Calculated properties

anatase-structured TiO2, (101) layer biaxially strained by -0.5%, C2/m space group by r²SCAN+rVV10 (remark: not checked against measurements) -> energy of the strained cell relative to the stress-free cell 1.5 meV per formula unit, in-plane stress (σxx + σyy)/2 (tensile positive) -1.5 GPa
perovskite modification of SrZrO3, (111) layer biaxially strained by -2%, P21/c space group by DFT-PBEsol (remark: not checked against measurements) -> energy of the strained cell relative to the stress-free cell 45.2 meV per formula unit, in-plane stress (σxx + σyy)/2 (tensile positive) -5.8 GPa
TiO2:Si (rutile, 1 Si_Ti in 8 f.u.), (001) layer biaxially strained by -2%, C2/m space group by DFT (LDA) (remark: not checked against measurements) -> energy of the strained cell relative to the stress-free cell 29.2 meV per formula unit, in-plane stress (σxx + σyy)/2 (tensile positive) -8.3 GPa
layered Ruddlesden-Popper perovskite Sr2TiO4, epitaxial (001) film fully strained on LaNiO3, I4/mmm phase by r²SCAN+rVV10 (remark: not checked against measurements) -> energy of the strained cell relative to the stress-free cell 59.5 meV per formula unit, in-plane stress (σxx + σyy)/2 (tensile positive) -5.8 GPa, biaxial epitaxial strain η (negative = compressive, positive = tensile) -1.81 %
rutile TiO2 with 2 Y for Ti and 1 O vacancy in 8 formula units, lowest arrangement found, (101) film clamped to the lattice of IrO2, space group P1 by DFT (LDA) (remark: not checked against measurements; the rutile cell is partly reconstructed) -> energy of the strained cell relative to the stress-free cell 67.9 meV per formula unit, in-plane stress (σxx + σyy)/2 (tensile positive) -1.7 GPa, in-plane film strain due to the basal lattice mismatch (positive if tensile) -5.45 %, imposed in-plane lattice strain via the c-axis length (+ = tensile) 1.28 %
perovskite modification of SrHfO3, (110)-oriented film under -2% biaxial strain, Pnma phase by r²SCAN+rVV10 (remark: not checked against measurements) -> energy of the strained cell relative to the stress-free cell 51.4 meV per formula unit, in-plane stress (σxx + σyy)/2 (tensile positive) -6.7 GPa
TiO2:Zr (rutile, 1 Zr_Ti in 8 f.u.), (110) layer biaxially strained by 0%, C2/m space group by r²SCAN+rVV10 (remark: not checked against measurements; for one orientation of the dopants) -> energy of the strained cell relative to the stress-free cell 0.0 meV per formula unit, in-plane stress (σxx + σyy)/2 (tensile positive) 0.0 GPa
rutile TiO2 with 2 Al_Ti and 1 V_O per 8-f.u. cell, lowest arrangement found, (101) film strained 50% of the way to the lattice of IrO2, space group P1 by r²SCAN+rVV10 (remark: not checked against measurements) -> energy of the strained cell relative to the stress-free cell 0.8 meV per formula unit, in-plane stress (σxx + σyy)/2 (tensile positive) 0.1 GPa, in-plane film strain due to the basal lattice mismatch (positive if tensile) -0.66 %, imposed in-plane lattice strain via the c-axis length (+ = tensile) 3.51 %
rutile TiO2 with 2 Al_Ti and 1 V_O per 16-f.u. cell, lowest arrangement found, (101) film strained 50% of the way to the lattice of MoO2, space group P1 by DFT (LDA) (remark: not checked against measurements; the rutile cell can't hold a distortion that may lower it; for one orientation of the dopants) -> energy of the strained cell relative to the stress-free cell 30.8 meV per formula unit, in-plane stress (σxx + σyy)/2 (tensile positive) 6.8 GPa, in-plane film strain due to the basal lattice mismatch (positive if tensile) 3.07 %, imposed in-plane lattice strain via the c-axis length (+ = tensile) -2.65 %
cell of 16 MgO formula units in the NaCl structure with 4 Be substituting for Mg, one quasirandom P1 structure, (001) film strained to match the TiN lattice in plane by DFT-PBEsol (remark: not checked against measurements) -> energy of the strained cell relative to the stress-free cell 1.3 meV per formula unit, in-plane stress (σxx + σyy)/2 (tensile positive) 1.6 GPa, biaxial epitaxial strain η (negative = compressive, positive = tensile) 0.69 %
perovskite modification of CaHfO3, (110)-oriented film under -2% biaxial strain, Pnma phase by DFT-PBEsol (remark: not checked against measurements) -> energy of the strained cell relative to the stress-free cell 23.0 meV per formula unit, in-plane stress (σxx + σyy)/2 (tensile positive) -4.0 GPa
rutile TiO2, (101) film strained 25% of the way to the lattice of RuO2, space group P21/c by DFT (LDA) (remark: not checked against measurements) -> energy of the strained cell relative to the stress-free cell 0.9 meV per formula unit, in-plane stress (σxx + σyy)/2 (tensile positive) -1.4 GPa, in-plane film strain due to the basal lattice mismatch (positive if tensile) -0.67 %, imposed in-plane lattice strain via the c-axis length (+ = tensile) 1.35 %
perovskite modification of CaTiO3, (111)-oriented film under 0% biaxial strain, Pnma phase by DFT (LDA) (remark: not checked against measurements) -> energy of the strained cell relative to the stress-free cell 3.5 meV per formula unit, in-plane stress (σxx + σyy)/2 (tensile positive) 1.2 GPa
Ruddlesden-Popper Sr2TiO4, (001) film clamped to the lattice of SrMoO3, space group Fmm2 by DFT-PBEsol (remark: not checked against measurements; its symmetry isn't settled) -> energy of the strained cell relative to the stress-free cell 61.4 meV per formula unit, in-plane stress (σxx + σyy)/2 (tensile positive) 4.7 GPa, biaxial epitaxial strain η (negative = compressive, positive = tensile) 2.04 %
perovskite-type SrTiO3 in which barium replaces 1 of the strontium atoms in 4 formula units, (001) film clamped to the lattice of SrRuO3, space group Pm by DFT (LDA) (remark: not checked against measurements; for one orientation of the dopants; its symmetry isn't settled) -> energy of the strained cell relative to the stress-free cell 1.8 meV per formula unit, in-plane stress (σxx + σyy)/2 (tensile positive) -1.3 GPa, biaxial epitaxial strain η (negative = compressive, positive = tensile) -0.39 %
layered Ruddlesden-Popper perovskite Sr2TiO4, epitaxial (001) film fully strained on SrRuO3, I4/mmm phase by r²SCAN+rVV10 (remark: not checked against measurements) -> energy of the strained cell relative to the stress-free cell 12.7 meV per formula unit, in-plane stress (σxx + σyy)/2 (tensile positive) 2.4 GPa, biaxial epitaxial strain η (negative = compressive, positive = tensile) 0.87 %